Computed values

HBr adsorbed on diamond(111), with one H on each top C atom, coverage 1.14 per nm², intact
functional: r²SCAN+rVV10
shortest nonbonded distance from adsorbate H to surface H: 1.93 Å
largest change in Br-H bond length on adsorption: 0.006 Å